Simulation summary

- Ba2SrAlO (space group P4/mmm): r2SCAN meta-GGA ρ_calc 4.332 g/cm³, mean NN distance 2.874 Å, lattice constant a 5.526 Å, unit-cell parameter c 5.088 Å, mean Al-site bond distance (CN = 12) 3.806 Å
- ordered ZnTe0.75S0.25 (space group Amm2): HSE06 hybrid DFT ρ_calc 5.042 g/cm³, mean NN distance 2.515 Å, lattice constant a 4.235 Å, b-axis length 10.44 Å, unit-cell parameter c 10.08 Å, mean Zn-site bond distance (CN = 4) 2.590 Å
- RhCu4Al5 (space group C2/m): r2SCAN meta-GGA ρ_calc 5.875 g/cm³, mean NN distance 2.459 Å, lattice constant a 12.08 Å, b-axis length 4.031 Å, unit-cell parameter c 6.793 Å, interaxial angle β in the conventional cell 122.8 deg
- Co2Au6Ni (space group Fmmm): r2SCAN meta-GGA ρ_calc 16.06 g/cm³, mean NN distance 2.670 Å, b-axis length 11.58 Å, mean Au-site bond distance (CN = 12) 2.841 Å
- NbVRu3Pb2 (space group R3m): r2SCAN meta-GGA ρ_calc 11.60 g/cm³, mean NN distance 2.683 Å, lattice constant a 4.446 Å, unit-cell parameter c 21.61 Å, mean radius of the first coordination shell around the lead site 2.939 Å
- Sc4HfTaCo6 (space group I4/mmm): r2SCAN meta-GGA ρ_calc 8.001 g/cm³, mean NN distance 2.677 Å, lattice constant a 4.425 Å, unit-cell parameter c 18.93 Å, mean Hf-site bond distance (CN = 8) 2.645 Å
- Co3Sn2AgIn2 (space group R3m): r2SCAN meta-GGA ρ_calc 8.938 g/cm³, mean NN distance 2.699 Å, lattice constant a 4.346 Å, unit-cell parameter c 25.62 Å, mean Sn-site bond distance (CN = 14) 3.047 Å
- AuInSn (space group R3m): r2SCAN meta-GGA ρ_calc 9.768 g/cm³, mean NN distance 2.844 Å, lattice constant a 3.672 Å, unit-cell parameter c 18.80 Å, mean Au-site bond distance (CN = 12) 3.259 Å
- ZnMnSi (space group P4/nmm): r2SCAN meta-GGA (remark: not the ground state) ρ_calc 5.978 g/cm³, mean NN distance 2.449 Å, lattice constant a 3.722 Å, unit-cell parameter c 5.951 Å, mean Zn-site bond distance (CN = 9) 2.637 Å
- ZnWSe4 (space group P2/c): DFT (PBEsol) ρ_calc 7.148 g/cm³, mean NN distance 2.435 Å, lattice constant a 5.637 Å, b-axis length 7.543 Å, unit-cell parameter c 6.175 Å, interaxial angle β in the conventional cell 90.78 deg
- SnMn2SeS2 (space group C2/m): DFT (PBEsol) (remark: not the ground state) ρ_calc 5.912 g/cm³, mean NN distance 2.370 Å, lattice constant a 11.59 Å, b-axis length 6.600 Å, unit-cell parameter c 5.461 Å, interaxial angle β in the conventional cell 90.81 deg
- LiScPdGe (space group P4_222): r2SCAN meta-GGA ρ_calc 5.860 g/cm³, mean NN distance 2.692 Å, lattice constant a 6.442 Å, unit-cell parameter c 6.308 Å